Calculated properties

RPBE-D3//r2SCAN+rVV10 gives HNMe2 adsorbed on Si(111), with one OH on each top Si atom (coverage 0.87 per nm², intact) (remark: not checked against measurements; an idealized termination) an adsorption energy, negative when adsorption is favourable of -0.84 eV.

RPBE-D3//r2SCAN+rVV10 gives NiCp2 adsorbed on bare monoclinic HfO2(-111) (coverage 0.76 per nm², intact) (remark: not checked against measurements) an adsorption energy, negative when adsorption is favourable of -0.82 eV.

optB88-vdW//rev-vdW-DF2 gives CH3C(CH3)NH adsorbed on Al-terminated Ni2Al3(10-11) (remark: the same calculation in rev-vdW-DF2 missed its lab check) a surface binding energy of the adsorbate, E_b (negative if bound) of -2.37 eV and a formation energy (gas-phase references: CH4, NH3, H2) of 0.71 eV.

optB88-vdW//rev-vdW-DF2 gives Cu(Me-amd) adsorbed on Al-terminated θ-CuAl2(001) precovered with 2.2 Me-amd per nm² (1.83 nm² cell, Me-amd: N,N'-dimethylacetamidinate) (remark: the same calculation in rev-vdW-DF2 missed its lab check on clean surfaces; the surface itself rearranges; it may split as it lands; the layer has a lower arrangement that the search missed) a surface binding energy of the adsorbate, E_b (negative if bound) of -4.40 eV.

rev-vdW-DF2 gives CH3CH2I on the (110) surface of molybdenum precovered with 3.6 PF3 species per nm² (1.12 nm² cell) (remark: this method missed its lab check on clean surfaces) a surface binding energy of the adsorbate, E_b (negative if bound) of -1.74 eV and a shift in adsorption energy vs. the clean surface (positive if weaker) of -0.33 eV.

optB88-vdW//rev-vdW-DF2 gives Al(N(CH3)2)3 adsorbed on Al-terminated RuAl(100) precovered with 11.2 F per nm² (1.61 nm² cell) (remark: the same calculation in rev-vdW-DF2 missed its lab check on clean surfaces; the layer rearranges into a higher form than its reference, and a lower one may exist; the search may have missed a lower arrangement of the layer) a surface binding energy of the adsorbate, E_b (negative if bound) of -3.46 eV.

r2SCAN+rVV10 predicts that acetic acid adsorbed on hydroxylated tetragonal SrTiO3(001), SrO-ended, with 3.3 OH that bridge two Sr and 3.3 lattice OH per nm² (coverage 0.83 per nm², intact) (remark: not checked against measurements; the real surface's reconstruction is left out; the surface is metastable, as it has a lower form; at best metastable, as a reacted form is lower in r2SCAN+rVV10; a bond of the surface opens) has an adsorption energy, negative when adsorption is favourable of -1.39 eV.

optB88-vdW//rev-vdW-DF2 gives Ti(CH3)Cl3 adsorbed on Al-terminated γ-TiAl(110) precovered with 17.5 Al per nm² (1.37 nm² cell) (remark: the same calculation in rev-vdW-DF2 missed its lab check on clean surfaces) a surface binding energy of the adsorbate, E_b (negative if bound) of -0.57 eV.

ωB97M-V//r2SCAN+rVV10 predicts that Si2H6 on Ge(100)(2×1) with a single OH and a single H on each dimer, the OH groups aligned on one side of the row (coverage 0.78 per nm², intact) (remark: not checked against measurements; at best metastable, as a reacted form is lower in r2SCAN+rVV10) has an adsorption energy, negative when adsorption is favourable of -0.57 eV.

optB88-vdW//rev-vdW-DF2 predicts that SiH2I2 adsorbed on Si-terminated PtSi(011) (axes b < a < c) precovered with 5.1 F per nm² (1.58 nm² cell) (remark: the same calculation in rev-vdW-DF2 missed its lab check on clean surfaces; it may split as it lands) has a surface binding energy of the adsorbate, E_b (negative if bound) of -0.58 eV.

rev-vdW-DF2 predicts that Al(N(CH3)2)3 adsorbed on Al/Sc-terminated Al3Sc(111) precovered with 15.3 Al per nm² (2.03 nm² cell) (remark: this method missed its lab check on clean surfaces; the surface itself rearranges) has a surface binding energy of the adsorbate, E_b (negative if bound) of -2.61 eV and a shift in adsorption energy vs. the clean surface (positive if weaker) of -0.57 eV.

rev-vdW-DF2 predicts that Co(CO)4* on Co/Si-terminated CoSi(100) precovered with 5.1 CH3/nm² (1.17 nm² cell) (remark: this method missed its lab check on clean surfaces; a pose with a barely broken bond is lower; an adsorbed state may be short-lived; it may split as it lands) has a surface binding energy of the adsorbate, E_b (negative if bound) of -2.27 eV.